Calculated properties

compound; space group; system; method; RPBE adsorption energy of O [eV]
Re₅Tc₃Zr₄; P6̄m2, no. 187; (101̄0)-oriented surface; RPBE; -2.53